Q: What does MACE-MPA-0 (machine-learned potential) give for the Sn_Pd^0 defect in YPd2Sn (P63/mmc) (32-site supercell, all Δμ = 0 relative to the elemental phases)?
A: The E_form is 0.84 eV.

Task: estimate the hybrid DFT (HSE06) result for the Pd_Sr^0 defect (20-fold site) in SrPd2Zn (C2/m) (36-site supercell, all Δμ = 0 relative to the elemental phases) (remark: doubtful: it includes the strain energy of another functional's geometry).
Answer: E_form 0.91 eV

Q: What does DFT (r2SCAN) give for a neutral O interstitial in HfIrRh2 (P4/mmm) (32-atom cell, from the pure elements)?
A: The E_form is -0.56 eV.

Task: estimate the DFT (r2SCAN) result for the Ga_Sb^0 defect (site 3 of 3) in Ga6AlAs4Sb3 (P1) (28-site supercell, all Δμ = 0 relative to the elemental phases) (remark: doubtful).
Answer: E_form 1.39 eV

Task: estimate the hybrid DFT (HSE06) result for the v_V^0 defect in Sr3VN3 (Cmcm) (28-site supercell, all Δμ = 0 relative to the elemental phases).
Answer: E_form 7.85 eV

Q: What does r2SCAN+D3(BJ) give for a neutral Sc vacancy (site 3 of 3) in Sc5N4 (R-3m) (36-atom cell, N-rich)?
A: The E_form is 1.85 eV.

Q: What does PET-OMat-S (machine-learned potential) give for the V_Pb^0 defect (site 2 of 4) in ordered Pb2CdSe1.5Te1.5 (Cm) (36-site supercell, all Δμ = 0 relative to the elemental phases)?
A: The E_form is 1.25 eV.

Q: What does mBEEF give for the V_Au^0 defect in PtPd6Au2 (C2/m) (36-site supercell, all Δμ = 0 relative to the elemental phases) (remark: doubtful: it includes the strain energy of another functional's geometry)?
A: The E_form is 1.32 eV.

Task: estimate the DFT-PBEsol result for the V_O^0 defect in LaYO3 (P-6m2) (30-site supercell, all Δμ = 0 relative to the elemental phases).
Answer: E_form 5.99 eV

Task: estimate the DFT (LDA) result for the Pt_Ca^0 defect in Ca2PtO4 (Pbam) (28-site supercell, all Δμ = 0 relative to the elemental phases) (remark: doubtful: it includes the strain energy of another functional's geometry).
Answer: E_form 6.73 eV

Q: What does DFT-PBEsol give for the Mg_Sr^0 defect in Sr3MgP (Pm-3m) (40-site supercell, all Δμ = 0 relative to the elemental phases)?
A: The E_form is 1.08 eV.

Q: What does hybrid DFT (HSE06) give for the V_Mo^0 defect (next to 6 Se) in TaMo3Se7Te (Cm) (24-site supercell, all Δμ = 0 relative to the elemental phases) (remark: doubtful: it includes the strain energy of another functional's geometry)?
A: The E_form is 4.43 eV.

Q: What does PET-MAD-S 1.6 (machine-learned potential) give for the H_i^0 defect in MoSi (P4/nmm) (32-atom cell, Mo-rich growth conditions)?
A: The E_form is 0.37 eV.

Task: estimate the hybrid DFT (HSE06) result for the V_Ni^0 defect in Mg2Ni3B (R-3m) (24-site supercell, all Δμ = 0 relative to the elemental phases) (remark: doubtful: it includes the strain energy of another functional's geometry).
Answer: E_form 1.79 eV

Q: What does DFT (r2SCAN) give for the V_Sr^0 defect in SrYAl4 (F-43m) (24-site supercell, all Δμ = 0 relative to the elemental phases)?
A: The E_form is 1.54 eV.

Task: estimate the DFT-PBEsol result for the V_N^0 defect (site 6 of 7) in Ga3Al5N7As (Cm) (32-site supercell, all Δμ = 0 relative to the elemental phases).
Answer: E_form 4.16 eV